MnCoSi [Pnma] by DFT (LDA) => net magnetic moment μ 0.95 μB/atom
Ti3CrN4 [C2/m] by DFT-PBEsol => net magnetic moment μ 0.13 μB/atom